First-principles data

Formula & Symmetry & Theory & Result \\
\hline
Na2LiUS4 & P2/m & hybrid DFT (HSE06) & calculated electronic band gap 2.29 eV \\
InMnCl6 & C2 & r2SCAN+U+rVV10 shifted to the HSE06 gap & refractive index at 589 nm at 45° to the c axis 1.95; refractive index n_b at 589 nm 1.99; n (λ = 589 nm, E at 28° to a) 2.26 \\
Mo3Y2Si4 & P21/c & DFT (r2SCAN) & shear elastic modulus 105 GPa; modulus of elasticity in tension 260 GPa; Poisson's ratio 0.24; theoretical density 6.36 g/cm³; hydrostatic bulk modulus 164 GPa; universal anisotropic index 0.08 \\
Cr2AcNaO8 & I-4m2 & DFT (r2SCAN) & mean Na Bader volume 9.0 Å^3; mean Cr Bader volume 7.1 Å^3; mean Ac Bader volume 21.1 Å^3; mean O Bader volume 17.5 Å^3 \\